Calculations on the zirconium palladium bismuth antimonide Zr3Pd4Bi2Sb2 (I-42m) with r2SCAN with spin–orbit coupling (remark: The undoped crystal's own electrons and holes change the coefficient by 10 μV/K or more up to 10¹⁸ per cm³ at 600 K and up to 10¹⁹ at 900 K, and the second set's often at heavier doping and lower temperature too. Those values, of which some even have their sign reversed, hang on the gap, and on giving electrons and holes the same relaxation time. HSE06 gives these bands a gap of 0.58 eV) yield a thermopower of the undoped material at 300 K assuming DOS-proportional scattering of -708 uV/K, a thermopower of the undoped material at 600 K assuming DOS-proportional scattering of -314 uV/K and a thermopower of the undoped material at 900 K assuming DOS-proportional scattering of -178 uV/K.